1. amorphous gallium zinc oxide with an atomic Ga:Zn ratio of 2:1, Ga atom (bonded to 4 O; 3.05 Å from the defect) at an O vacancy (charge +2; the missing O was bonded to 2 Ga and 1 Zn; nearest metals Zn at 2.6 Å, Zn at 3.0 Å, Ga at 3.1 Å, Ga at 3.2 Å and Ga at 3.6 Å): r²SCAN (remark: such values missed their lab check; a learned potential made the glass) ⁷¹Ga quadrupolar coupling constant C_Q 32.7 MHz, EFG asymmetry parameter η 0.25
2. amorphous mixed oxide of indium, gallium and zinc in the atomic proportions 1:2:1, Ga atom (bonded to 4 O at 1.80 to 1.85 Å), melt-quench model no. 5, without defects: LAK on r²SCAN geometries (remark: such values missed their lab check; a learned potential made the glass; the sign means little, as η is near 1) ⁷¹Ga quadrupolar coupling constant C_Q 6.4 MHz